First-principles data

We ran HSE06+D3 on a sheet of Li2PdBr6 (space group P-31m) (2 layers) and found that its average distance from each atom to its closest neighbor is 2.515 Å, its vertical distance between the top and bottom atoms is 9.324 Å and its average layer-to-layer distance is 6.439 Å.